Calculations on Mg6NiSn (space group #101) with r²SCAN yield a Ni 3d contribution to N(EF) in states per eV per Ni atom of 0.25, a Sn 5s contribution to N(EF) in states per eV per Sn atom of 0.040 and a Sn 5p contribution to N(EF) in states per eV per Sn atom of 0.16.
With r2SCAN+U, we obtain for Ca3Fe4LaO12 (space group #6) a Ca 3d contribution to N(EF) in states per eV per Ca atom of 0.001, a La 5d contribution to N(EF) in states per eV per La atom of 0.002, a La 4f contribution to N(EF) in states per eV per La atom of 0.001, a Fe 3d contribution to N(EF) in states per eV per Fe atom of 0.041 and an O 2p contribution to N(EF) in states per eV per O atom of 0.036.
With r²SCAN, we obtain for AgAu5Zn6 (space group #71) an Ag 4d contribution to N(EF) in states per eV per Ag atom of 0.030, an Au 5d contribution to N(EF) in states per eV per Au atom of 0.049 and a Zn 3d contribution to N(EF) in states per eV per Zn atom of 0.004.
Calculations on AuCuHf2 (space group #99) with r²SCAN yield a Hf 5d contribution to N(EF) in states per eV per Hf atom of 0.64, a Cu 3d contribution to N(EF) in states per eV per Cu atom of 0.046 and an Au 5d contribution to N(EF) in states per eV per Au atom of 0.047.
With r²SCAN, we obtain for TiMnPtGa (space group F-43m) a Ti 3d contribution to N(EF) in states per eV per Ti atom of 1.04, a Mn 3d contribution to N(EF) in states per eV per Mn atom of 0.92, a Pt 5d contribution to N(EF) in states per eV per Pt atom of 0.34, a Ga 4s contribution to N(EF) in states per eV per Ga atom of 0.034 and a Ga 4p contribution to N(EF) in states per eV per Ga atom of 0.18.
With r2SCAN+rVV10, we obtain for Na2InPuTe4 (space group P2/m) an In 5s contribution to N(EF) in states per eV per In atom of 0.17, an In 5p contribution to N(EF) in states per eV per In atom of 0.008, a Pu 6d contribution to N(EF) in states per eV per Pu atom of 0.083, a Pu 5f contribution to N(EF) in states per eV per Pu atom of 0.19, a Te 5s contribution to N(EF) in states per eV per Te atom of 0.003 and a Te 5p contribution to N(EF) in states per eV per Te atom of 0.12.
Calculations on Pb6Se5 (space group #12) with r2SCAN+rVV10 yield a Pb 6s contribution to N(EF) in states per eV per Pb atom of 0.008, a Pb 6p contribution to N(EF) in states per eV per Pb atom of 0.10 and a Se 4p contribution to N(EF) in states per eV per Se atom of 0.027.
Calculations on AuIrSc2 (space group #123) with r²SCAN yield a Sc 3d contribution to N(EF) in states per eV per Sc atom of 0.49, an Ir 5d contribution to N(EF) in states per eV per Ir atom of 0.25 and an Au 5d contribution to N(EF) in states per eV per Au atom of 0.10.
With r²SCAN, we obtain for Y2Zn3 (space group #71) an Y 4d contribution to N(EF) in states per eV per Y atom of 1.38 and a Zn 3d contribution to N(EF) in states per eV per Zn atom of 0.013.
Calculations on La6PtRhRu2 (space group #146) with r²SCAN yield a La 5d contribution to N(EF) in states per eV per La atom of 0.49, a La 4f contribution to N(EF) in states per eV per La atom of 0.054, a Ru 4d contribution to N(EF) in states per eV per Ru atom of 0.24, a Rh 4d contribution to N(EF) in states per eV per Rh atom of 0.12 and a Pt 5d contribution to N(EF) in states per eV per Pt atom of 0.072.
Calculations on PtRh4Ti5 (space group #123) with r²SCAN yield a Ti 3d contribution to N(EF) in states per eV per Ti atom of 1.05, a Rh 4d contribution to N(EF) in states per eV per Rh atom of 0.36 and a Pt 5d contribution to N(EF) in states per eV per Pt atom of 0.33.
Calculations on Bi2MnTi6 (space group #189) with r²SCAN yield a Ti 3d contribution to N(EF) in states per eV per Ti atom of 0.81, a Mn 3d contribution to N(EF) in states per eV per Mn atom of 0.47, a Bi 6s contribution to N(EF) in states per eV per Bi atom of 0.003 and a Bi 6p contribution to N(EF) in states per eV per Bi atom of 0.054.
Calculations on N2RuZr4 (space group #63) with r²SCAN yield a Zr 4d contribution to N(EF) in states per eV per Zr atom of 0.57, a Ru 4d contribution to N(EF) in states per eV per Ru atom of 0.47 and a N 2p contribution to N(EF) in states per eV per N atom of 0.092.
With r2SCAN+rVV10, we obtain for Cr2MnTe4 (space group #227) a Mn 3d contribution to N(EF) in states per eV per Mn atom of 0.013, a Cr 3d contribution to N(EF) in states per eV per Cr atom of 0.10, a Te 5s contribution to N(EF) in states per eV per Te atom of 0.008 and a Te 5p contribution to N(EF) in states per eV per Te atom of 0.057.
With r²SCAN, we obtain for GaRu3Ti2 (space group #123) a Ti 3d contribution to N(EF) in states per eV per Ti atom of 0.40, a Ru 4d contribution to N(EF) in states per eV per Ru atom of 0.30, a Ga 4s contribution to N(EF) in states per eV per Ga atom of 0.020 and a Ga 4p contribution to N(EF) in states per eV per Ga atom of 0.24.
Calculations on Cu2Au12Zn5 (space group C2/m) with r²SCAN yield a Cu 3d contribution to N(EF) in states per eV per Cu atom of 0.15, an Au 5d contribution to N(EF) in states per eV per Au atom of 0.076 and a Zn 3d contribution to N(EF) in states per eV per Zn atom of 0.005.
Calculations on Co3La6Zn (space group #11) with r²SCAN yield a La 5d contribution to N(EF) in states per eV per La atom of 0.76, a La 4f contribution to N(EF) in states per eV per La atom of 0.073, a Co 3d contribution to N(EF) in states per eV per Co atom of 0.36 and a Zn 3d contribution to N(EF) in states per eV per Zn atom of 0.009.
Calculations on Au9Bi2Ca (space group #194) with r²SCAN yield a Ca 3d contribution to N(EF) in states per eV per Ca atom of 0.25, an Au 5d contribution to N(EF) in states per eV per Au atom of 0.071, a Bi 6s contribution to N(EF) in states per eV per Bi atom of 0.024 and a Bi 6p contribution to N(EF) in states per eV per Bi atom of 0.63.
Calculations on Ca2Rh2Zn15 (space group #166) with r²SCAN yield a Ca 3d contribution to N(EF) in states per eV per Ca atom of 0.55, a Rh 4d contribution to N(EF) in states per eV per Rh atom of 0.79 and a Zn 3d contribution to N(EF) in states per eV per Zn atom of 0.009.
With r2SCAN+U, we obtain for Ac2CoO6Rh (space group #14) a Co 3d contribution to N(EF) in states per eV per Co atom of 0.14, a Rh 4d contribution to N(EF) in states per eV per Rh atom of 0.88, an Ac 6d contribution to N(EF) in states per eV per Ac atom of 0.026, an Ac 5f contribution to N(EF) in states per eV per Ac atom of 0.010 and an O 2p contribution to N(EF) in states per eV per O atom of 0.11.
With r²SCAN, we obtain for Ba3Cu4Pd4 (space group #217) a Ba 5d contribution to N(EF) in states per eV per Ba atom of 0.14, a Pd 4d contribution to N(EF) in states per eV per Pd atom of 0.042 and a Cu 3d contribution to N(EF) in states per eV per Cu atom of 0.028.
Calculations on ordered LaIn0.5Al1.5 (space group #69) with r²SCAN yield a La 5d contribution to N(EF) in states per eV per La atom of 0.91, a La 4f contribution to N(EF) in states per eV per La atom of 0.055, an In 5s contribution to N(EF) in states per eV per In atom of 0.012, an In 5p contribution to N(EF) in states per eV per In atom of 0.21 and an Al 3p contribution to N(EF) in states per eV per Al atom of 0.24.
Calculations on S2SbSe3Sn6 (space group #12) with r2SCAN+rVV10 yield a Sn 5s contribution to N(EF) in states per eV per Sn atom of 0.12, a Sn 5p contribution to N(EF) in states per eV per Sn atom of 0.14, a Sb 5s contribution to N(EF) in states per eV per Sb atom of 0.019, a Sb 5p contribution to N(EF) in states per eV per Sb atom of 0.50, a Se 4p contribution to N(EF) in states per eV per Se atom of 0.24 and a S 3p contribution to N(EF) in states per eV per S atom of 0.13.
Calculations on MgO12W4 (space group #1) with r2SCAN+U yield a W 5d contribution to N(EF) in states per eV per W atom of 0.31 and an O 2p contribution to N(EF) in states per eV per O atom of 0.025.